Calculated properties

According to PBEsol, GaPtSr (space group P-6m2) has a compression modulus of 66 GPa. According to PBEsol, In2Mg2IBr3Cl2 (space group Fmmm) has a compression modulus of 31 GPa.